Crystal; Symmetry; Method; Remark; Result
RbAgScCl6; C2; HSE06; -; "size of the largest magnetic moment inside any silver atomic sphere 0.43 Bohr magnetons; size of the largest magnetic moment inside any chlorine atomic sphere 0.14 Bohr magnetons"
Ce3Pr5N8; R-3m; HSE06; 4f moments left out; size of the largest magnetic moment inside any cerium atomic sphere 0.85 Bohr magnetons